Calculated properties

| Compound | Case | Theory | Remark | C-In separation at the saddle point (bond formed in the reaction) [angstrom] | Al-F separation at the saddle point (bond formed in the reaction) [angstrom] | Al-C separation at the saddle point (bond broken in the reaction) [angstrom] | F-In interatomic distance at the saddle point, shorter of two bonds the reaction breaks [angstrom] | r‡(F-In), longer of two cleaved bonds [angstrom] | Lower bound on the magnitude of the transition-state imaginary frequency [1/cm] |
|---|---|---|---|---|---|---|---|---|---|
| (01-12) surface of InF3 | ligand transfer F* + AlCl(CH3)2 → CH3* + AlFCl(CH3), which hands CH3 to a top In atom (originally bonded to 6 F; already with 2 CH3 in place of as many F), 1.17 nm² surface cell | r²SCAN+rVV10 | other bonds change too | 2.17 | 1.71 | 2.88 | 2.29 | 3.67 | 60 |